crystal; system; theory; remark; lower limit of log10 of the uptake rate on Mo(110) over that on H-terminated cristobalite (150 °C); lower limit of log10 of the uptake rate on Mo(110) over that on H-terminated cristobalite (250 °C); lower limit of log10 of the uptake rate on Mo(110) over that on H-terminated cristobalite (350 °C); upper limit of log10 of the uptake rate on Mo(110) over that on H-terminated cristobalite (150 °C); upper limit of log10 of the uptake rate on Mo(110) over that on H-terminated cristobalite (250 °C); upper limit of log10 of the uptake rate on Mo(110) over that on H-terminated cristobalite (350 °C)
bare Mo(110) versus α-cristobalite SiO2(101) with 4.9 Si-H per nm²; initial uptake of bis(ethylbenzene)molybdenum with no inhibitor, precursor partial pressure 10 Pa; transition-state theory on rev-vdW-DF2//r²SCAN+rVV10 (no better than guessing on published processes); "this method missed its lab check on sticking probabilities; first steps on ideal surfaces, not a film's selectivity; the limits are for a further step that takes 1 s or no time; this approach missed its lab check on selectivity; uptake on H-terminated cristobalite is rough; uptake on Mo(110) may be too high"; 19.2; 16.3; 14.4; 28.0; 24.9; 21.5